First-principles data

r2SCAN+rVV10 + SOC predicts that interstitial Co inside the layer in free-standing monolayer 2H-MoTe2 (remark: such values missed their lab check) has an E(-1/0) - E_VBM of 0.81 eV, an E_CBM - E(-1/0) of 0.22 eV, an ε(0/-1) vs. vacuum of -4.13 eV, an E(-2/-1) - E_VBM of 1.94 eV, an E_CBM - E(-2/-1) of -0.91 eV and an ε(-1/-2) vs. vacuum of -3.00 eV.